Calculated properties

## Ni3Fe7 [C2/m, monoclinic], +1% uniaxial strain along [001]
PBEsol results
d_max from Ni to its first coordination shell: 2.537 Å
⟨ε⊥⟩: -0.241 %

## Rb2HCl [P4/mmm, tetragonal]
rVV10 results
C13: 4.64 GPa
C33: 41.97 GPa
C44: 5.19 GPa
Poisson's ratio from the Hill-averaged bulk and shear moduli: 0.277
longitudinal sound velocity vl (polycrystalline): 3.293 km/s
transverse acoustic velocity vT in polycrystalline form: 1.830 km/s

## rock-salt ScSe [Fm-3m]
rSCAN results
calculated E_gap: 0.0 eV

## Cu4KS3 [P4/mmm, tetragonal], -2% biaxial strain in the (001) plane
MACE-MPA-0 (machine-learned potential) results
volume: 17 Å³/atom

## Al4Ga2HgLa [P4/mmm, tetragonal]
TM results
near-Fermi-level density of states (DOS, window half-width ≈ 0.2 eV): 0.338 states/eV per atom

## Sn2SrPbO6 [P4/mmm, tetragonal], at 6 GPa
r2SCAN results
calculated E_gap: 2.7 eV

## ScInLi2SSe3 [P1, triclinic]
HSE06 results
density: 3.608 g/cc
avg. NN distance rNN: 2.502 Å
unit-cell parameter a: 5.907 Å
b: 5.942 Å
lattice parameter c: 7.145 Å
⟨dNN⟩ (Sc site, 4-fold coordination): 2.541 Å

## LaN2 [Fm-3m, cubic]
PBEsol results
near-Fermi-level density of states (DOS, window half-width ≈ 0.2 eV): 1.359 states/eV per atom
average Fermi velocity: 3.075 10⁵ m/s

## carbon ditelluride (CTe2) [P-3m1, trigonal]
rVV10 results
near-Fermi-level density of states (DOS, window half-width ≈ 0.2 eV): 0.698 states/eV per atom
average Fermi velocity: 6.139 10⁵ m/s
energy relative to the Ibam phase: 264.9 meV/atom

## CuCoPt4Ru2 [C222, orthorhombic]
PBEsol+DMFT results
calculated E_gap: 0.0 eV

## In2PdNi [Pmm2, orthorhombic], +0.5% biaxial strain in the (001) plane
r2SCAN+rVV10 results
near-Fermi-level density of states (DOS, window half-width ≈ 0.4 eV): 0.392 states/eV per atom
total energy per atom referenced to zero strain: 0.553 meV/atom
average in-plane normal stress (+ tensile, − compressive): 0.997 GPa

## filled beta-cristobalite-type CsTaN2 [Fd-3m]
PET-OMat-S (machine-learned potential) results
incompressibility: 102 GPa

## Mo2Ta3Nb4 [P-3m1, trigonal]
HSE06 results
calculated E_gap: 0.0 eV

## SrCa3Po4 [Pm-3m], +1.5% biaxial strain in the (110) plane
HSEsol results
calculated smallest direct gap: 2.055 eV
median of the energy distribution of optical transitions: 4.997 eV

## MnAu2SiSe4 [I-42m, tetragonal]
MACE-MPA-0 (machine-learned potential) results
volume: 25 Å³/atom

## PtRu9 [P-6m2, hexagonal]
PBEsol results
volume: 13 Å³/atom

## Ag2HfTeO6 [R3]
PBEsol results
effective mass of electrons: 0.30 m0

## FeNi2 [P2/m, monoclinic]
MACE-MPA-0 (machine-learned potential) results
incompressibility: 190 GPa

## AlSn4C2Se [P-6m2, hexagonal]
PET-MAD-S 1.6 (machine-learned potential) results
enthalpy of formation: 0.7 eV per atom

## In4AgNi [P4/mmm, tetragonal]
WC results
remark: doubtful: it includes the strain energy of another functional's geometry
enthalpy of formation: 0.0 eV per atom

## Hg2SnSiAs4 [Fmm2]
EV93 results
near-Fermi-level density of states (DOS, window half-width ≈ 0.4 eV): 0.132 states/eV per atom

## K2CaBr4 [I4/mmm], on the lattice of Rb2CaBr4
rMS-RPBEl results
effective mass of electrons: 0.45 m0

## CoCuSe2 [P-4m2, tetragonal]
r2SCAN+rVV10 results
remark: not the ground state; doubtful
volume: 20 Å³/atom

## Ga3InAsSb3 [P3m1, trigonal]
r2SCAN results
optical reflectivity at a wavelength of 589 nm: 39.66 %
real part of the complex refractive index at 589 nm: 4.274
extinction coefficient at 589 nm: 0.721
real part of the complex refractive index at 193 nm: 0.967
extinction coefficient at 193 nm: 2.379